{"compound": "the aqueous equilibrium [B(H2PO4)(OH)2] + H3PO4 ⇌ [B(H2PO4)2(OH)(H2O)]", "system": "ligand, in any protonation state: phosphate", "method": "DLPNO-CCSD(T)/CBS//B3LYP-D4 plus ωB97M-V/SMD solvation with no outer waters", "remark": "not checked against measurements, and ωB97M-V/SMD's mean absolute error on binding constants is 9.3 log units", "log10(K_eq) at T = 25 °C": -2.3}
{"compound": "cubic BAs", "space_group": "F-43m", "system": "vanadium substituting for boron, energetically preferred configuration in each charge state", "method": "HSE", "remark": "not checked against measurements", "(0/-1) charge transition level above the VBM at -1.5% hydrostatic volume change [eV]": 1.467, "(0/-1) charge transition level above the VBM at +1.5% hydrostatic volume change [eV]": 1.629, "(0/-1) transition level above the valence band maximum under -2% biaxial (001) in-plane strain, for the lowest-energy orientation [eV]": 1.287, "(0/-1) charge transition level above the VBM at -1% strain under uniaxial stress along [110], most favorable defect orientation [eV]": 1.440, "(0/-1) charge transition level above the VBM at +1% strain under uniaxial stress along [110], most favorable defect orientation [eV]": 1.541}
{"compound": "amorphous In-Zn oxide (In:Zn = 5:1)", "system": "O atom (bonded to 4 In; 3.83 Å from the defect) at interstitial H (charge -1; as H on metal; nearest metals In at 1.7 Å, In at 1.8 Å, In at 2.7 Å, Zn at 3.4 Å and Zn at 3.6 Å)", "method": "r²SCAN", "remark": "not checked against measurements; a learned potential made the glass; usually not the lowest form at this charge; without the cell's charged background, about 0.2 eV higher per unit of positive charge; with the core hole its sign may differ", "O 1s binding energy shift without final-state effects, relative to the O average in the defect-free film [eV]": 0.30, "ΔE_B(O 1s, initial state) with respect to the same site in the defect-free cell [eV]": -0.10}
{"compound": "inward migration of O at the mixed Mo/Si-terminated (110) surface of tetragonal MoSi2", "system": "initial state: most stable subsurface site down to 2.15 Å, final state: most stable site 2.15–4.3 Å deep, moving atom: the most weakly adsorbed of 3 O per cell (5.6 nm⁻²), others remain adsorbed", "method": "BEEF-vdW on rescaled rev-vdW-DF2 geometries", "remark": "not checked against measurements; metastable, as a structure with another adatom moved lies lower", "effective barrier for the overall process, ZPE not included [eV]": 2.90}
{"compound": "hexagonal GaN", "system": "complex of magnesium substituting for gallium and magnesium substituting for gallium, charge -1, spin 1/2, about Cs symmetry, nucleus: Mg with 4 N at 2.00 to 2.14 Å, part of the defect, 2.14 Å from the atom with the most spin", "method": "DD-PBE0 on HSE06 geometries", "remark": "the isotropic part lacks core polarization", "isotropic HFCC of magnesium-25 [MHz]": 5.28, "anisotropic ²⁵Mg hyperfine coupling constant b (A∥ = a + 2b) [MHz]": -1.47}
{"compound": "indium and gadolinium co-doped AlN, hexagonal BN-like polymorph with planarity enforced, 12.5% and 12.5% of cation sites respectively", "system": "fully relaxed, single Al36In6Gd6N48 SQS", "method": "r2SCAN+rVV10", "volume per cation site [Å^3]": 22.69, "c/a": 1.296}
{"compound": "interstitial O near the interface of HfO2/SiO2 on Si(001)", "system": "2.0 Å into the amorphous SiO2 from interface 2, the first interface of SiO2 with HfO2, bonded to 1 Hf + 1 Si at charge -2", "method": "HSE", "remark": "one site in one model; shallow levels aren't counted", "charge state stable for all Fermi levels in the Si band gap [e]": -2}
{"compound": "monoclinic ZrO2", "space_group": "P21/c", "system": "complex of carbon substituting for oxygen and calcium substituting for zirconium, charge +4, at a 3-fold site of O, C1 symmetry, local vibrational mode: the 2nd highest of 4", "method": "PBEsol at r2SCAN's lattice", "remark": "its lab check passed, but had no case like this", "mode frequency (harmonic) [cm⁻¹]": 1427}
{"compound": "the sublimation Ba2(C9H19N4)4(s) → Ba2(C9H19N4)4(g) (C9H19N4 has SMILES CC(=CC(C)=NN(C)C)[N-]N(C)C)", "system": "molecular crystal, space group P-1, 1 formula unit per primitive cell", "method": "rev-vdW-DF2", "remark": "this method missed its lab check on differences between like compounds; probably too high, as the crystal has no thermal expansion or disorder; a very soft mode may overstate the entropy and pressure", "solid-to-vapor entropy change at 1 bar and 298 K [J/(mol K)]": 307}
{"compound": "InAlP2 (P-4m2) with 6.25% of the P sites occupied by Te (1.4×10²¹ cm⁻³)", "system": "neutral dopants arranged periodically in an ordered alloy, fixed undoped r2SCAN cell, without spin-orbit interaction", "method": "LAK on r2SCAN geometries", "remark": "not checked against measurements", "carrier group velocity at the Fermi surface divided by that of the pristine host band, corrected for the array's zone folding": 1.03, "band-unfolding weight on the Fermi surface [%]": 93, "Te character of the band at the Fermi surface [%]": 3.6, "contribution of the replaced host atom to the band at the Fermi surface before doping [%]": 2.2}
{"compound": "the reaction Zr(CH3O)(MeCp)(CH3)* → Zr(CH3O)(CH3)* + (MeCp)* on Al-terminated D023-ZrAl3(110)", "method": "r2SCAN+rVV10//rev-vdW-DF2", "remark": "this method puts whole depositions too far uphill", "reaction energy for separately adsorbed reactants and products [eV]": 0.96}
{"compound": "amorphous InGaO_x (In/Ga = 3/1)", "system": "O atom (neighbours Ga at 1.86 Å (which has 4 O), In at 2.14 Å (6 O), In at 2.32 Å (6 O), In at 2.39 Å (6 O)), melt-quench model no. 7, without defects", "method": "HSE06 ΔSCF on r2SCAN geometries", "remark": "not checked against measurements; a learned potential made the glass", "E_B(O 1s) − ⟨E_B(O 1s, defect-free film)⟩ [eV]": -0.03}